DFT results

At the PET-OMat-S (machine-learned potential) level, MoHfN2 [Pnma] shows a G_VRH of 162.5 GPa, a VRH Young's modulus of 411.8 GPa, a Hill-averaged Poisson ratio of 0.267, a longitudinal wave speed cL in a polycrystal of 6.665 km s⁻¹, a shear sound speed (polycrystalline) of 3.757 km s⁻¹ and a Debye temperature from elastic constants of 561.1 K.
At the MACE-MPA-0 (machine-learned potential) level, Zn5Zr4Hf (110) [P4/mmm] (9.3-Å-thick slab) shows an E_surf of 1.63 J/m2.
At the HSE06 level, Cu8Zn4Si4TeSe15 [P1] shows a unit-cell edge length a of 9.450 Å, a unit-cell edge length b of 9.464 Å and a unit-cell parameter c of 10.17 Å.
At the PBEsol level, Al2Fe8Si (100) [C2/m] (10.0-Å-thick slab) shows an average distance from each atom to its closest neighbor of 2.382 Å, a vertical distance between the film's topmost and bottommost nuclei of 9.723 Å and a shortest interatomic contact of 2.347 Å.
According to AM05, neutral antisite Cu on the Ru sublattice (Cu(Ru)) (site 2 of 2) in Al6CuNi3Ru2 [P4mm] (48 atoms per supercell) has a density of states within about 0.4 eV of the Fermi energy of 0.379 states/eV per atom.
According to r²SCAN, sigma-Ni2P2O7 (010) (14.7-Å-thick slab) (remark: not the ground state) has an E_surf of 0.75 J/m2.
At the r2SCAN+D3(BJ) level, a neutral vacant Hf site (Va(Hf)) (site 3 of 3) in NbTa3Hf3C7 [P1] (28 atoms per supercell) shows a density of states within about 0.4 eV of the Fermi energy of 0.213 states/eV per atom.
According to r²SCAN, RuV3 (110) [Fm-3m] (10.4-Å-thick slab) has a density of states within about 0.2 eV of the Fermi energy of 0.928 states/eV per atom.
At the r²SCAN level, vanadium-site Mo (Mo(V)) in WV2B6 [P6/mmm] (sublattice concentration 1/6) shows a substitutional energy of 1.63 eV.
According to r2SCAN+SOC, Zn-site Ga (Ga(Zn)) in ZnAg3Y4 [P4/mmm] (sublattice concentration 1/4) (remark: doubtful: it includes the strain energy of another functional's geometry) has a substitutional energy of -0.58 eV.
At the PBEsol level, SnAlTi2 [P4/mmm] shows a density of states within about 0.4 eV of the Fermi energy of 0.770 states/eV per atom.
According to HSE06, Ga2In3PSb4 (100) [Imm2] (6.6-Å-thick slab) has a theoretical electronic band gap of 0.46 eV.
According to HSE06, ZnAg4Au5 (101) [P4/mmm] (11.4-Å-thick slab) has a work function of 4.50 eV.
At the PBEsol level, Cu-site Li (Li(Cu)) (site 2 of 3) in SnCu2Au [Amm2] (Li doping level: 25%) shows a density of states within about 0.4 eV of the Fermi energy of 0.269 states/eV per atom.
At the PBEsol level, Hf5N4 [I4/m] shows a density of states within about 0.2 eV of the Fermi energy of 0.438 states/eV per atom.
At the HSE06 level, the (110) surface of Au5In2 [C2/c] (9.6 Å film) shows a density of states within about 0.2 eV of the Fermi energy of 0.262 states/eV per atom.